Simulation summary

crystal	symmetry	system	theory	remark	result
CuMg₂AlTe₄	I4̄2m, No. 121	-	r2SCAN+rVV10	-	formation energy -0.69 eV/atom
MgNiO₂	P4/mmm, No. 123	temperature: 300	Boltzmann equation in the hybrid HSE06	without scattering by spins	mean lattice thermal conductivity at 300 K by the Boltzmann equation in HSE06 43.25 W/(m K); lattice thermal conductivity in its worst direction at 300 K by the Boltzmann equation in HSE06 40.93 W/(m K); ratio of the best direction's lattice thermal conductivity to the worst's at 300 K by the Boltzmann equation in HSE06 1.09
CoVO₄	I4₁md, No. 109	-	r2SCAN+U	-	calculated band gap 1.27 eV
Ca₂RuPdH₆	Fm3̄m, No. 225	-	r²SCAN	-	volume 9.9 Å³/atom
Ba₃BO₄F(112) surface	I4/mcm, No. 140	-	r²SCAN	-	surface energy 0.47 J/m2
GaAl₃Te₆	Pm, No. 6	gap: HSE06, wavelength: 589, thickness: 500	r2SCAN with independent particles and HSE06's gap	-	spread of the onset of absorption between polarisations 1.01 eV; absorption coefficient at 589 nm 0.84 per μm; limiting solar efficiency of a film 500 nm thick 18.9 %; electronic permittivity by independent particles 7.42
Pb₂TeI₂	R3̄m, No. 166	-	HSE06 with spin-orbit coupling where it matters, averaged at 300 K, over all directions	-	mean hole mass in HSE06 0.34 mₑ
CdBe3Se4	I-42m	-	HSE06	-	calculated band gap 3.54 eV
Sr₂InIrO₆	C2/m, No. 12	-	r²SCAN	-	volume 13.1 Å³/atom
CoAl(BO₃)₂	P2/c, No. 13	temperature: 300, grain: 20	r²SCAN	-	lattice thermal conductivity in its best direction at 300 K by the Boltzmann equation in r2SCAN 46.58 W/(m K); mean lattice thermal conductivity with one isotope of each element at 300 K by the Boltzmann equation in r2SCAN 43.34 W/(m K); share of the heat-carrying phonons' scattering that is by four-phonon collisions at 300 K by the Boltzmann equation in r2SCAN 1.9 %; free path beyond which half of the heat is carried at 300 K by the Boltzmann equation in r2SCAN 74.7 nm; lattice thermal conductivity along a at 300 K by the Boltzmann equation in r2SCAN 40.37 W/(m K); lattice thermal conductivity along b at 300 K by the Boltzmann equation in r2SCAN 43.27 W/(m K)
Fe3Al4Si	P4/mmm	-	PBEsol	-	formation energy -0.40 eV/atom
ZnInPS	R3m, No. 160	temperature: 300, mass of: S, mass: 16.0	Boltzmann equation in r2SCAN+rVV10, with S's mass set to 16	-	mean lattice thermal conductivity at 300 K by the Boltzmann equation in r2SCAN, with one element's mass changed 17.10 W/(m K); lattice thermal conductivity in its best direction at 300 K by the Boltzmann equation in r2SCAN, with one element's mass changed 17.28 W/(m K); lattice thermal conductivity in its worst direction at 300 K by the Boltzmann equation in r2SCAN, with one element's mass changed 17.00 W/(m K); ratio of the best direction's lattice thermal conductivity to the worst's at 300 K by the Boltzmann equation in r2SCAN, with one element's mass changed 1.02; mean lattice thermal conductivity with one isotope of each element at 300 K by the Boltzmann equation in r2SCAN, with one element's mass changed 17.51 W/(m K); mean width of the phonons, as a share of their frequency, at 300 K by the Boltzmann equation in r2SCAN, with one element's mass changed 1.04 %
mercury(I) tungstate(010) surface	C2/c, No. 15	-	r²SCAN	-	ionization potential 7.02 eV
Zr₂Al₅Si(001) surface	C2/m, No. 12	-	r²SCAN	-	work function 4.33 eV
UNi₃	P6₃/mmc, No. 194	-	r²SCAN	-	spin polarisation of the current, negative for the minority spin 21 %; lowest plasma frequency of any direction 1.98 eV; highest plasma frequency of any direction 2.90 eV; resistivity times mean free path 17.1 10⁻¹⁶ Ω m²; resistivity times mean free path, along the best axis 11.4 10⁻¹⁶ Ω m²; resistivity times mean free path, along the worst axis 22.7 10⁻¹⁶ Ω m²
HgTi₂O₅(001) surface	P1̄, No. 2	-	r²SCAN	-	surface energy 0.60 J/m2